DFT results

rhombohedral Na4SrP2 (space group #166) by optB88-vdW -> formation energy per atom -0.61 eV atom⁻¹
hexagonal KErPo2 (space group #194) by GGA-PBEsol -> formation energy per atom -1.07 eV atom⁻¹